Simulation summary

formula & space group & system & method & computed E$_g$^dir [eV] \\
\hline
Zn$_2$PbCs$_2$S$_4$(010) surface & C2/m & 4.0 Å film & HSE03+SOC & 2.711 \\